Crystal, System, Functional, Remark, Minimum Ti–O bond length [Å], Longest Ti-O bond distance [Å], Substrate–adsorbate bond distance d(Ti–N) [Å]
bare rutile TiO2(110), "surface Ti atom (bonded to 5 O, and to N of the adsorbate; 1.0 Å below the adsorbate-free surface's top heavy atom) beside the adsorbed product of the step NH3 → NH2* + H* (NH3 dissociates at a bond to H), coverage 0.87 per nm²", r2SCAN+rVV10, the product may have lower forms, 1.95, 2.27, 1.92